{"compound": "AlN (0001) slab carrying 0.75 F per top Al", "system": "ligand transfer F* + Hacac → acac* + HF, which hands acac to a top Al atom (originally bonded to 3 N and 3 F), cell area 1.33 nm²", "method": "r2SCAN+rVV10", "remark": "the polar slab has an unscreened field", "r(O-Al) at the TS, bond formed [angstrom]": 1.75, "r(H-F) at the TS, bond formed [angstrom]": 0.98, "H-O separation at the saddle point (bond broken in the reaction) [angstrom]": 1.76, "lower bound on the imaginary-mode wavenumber of the transition state [cm⁻¹]": 536}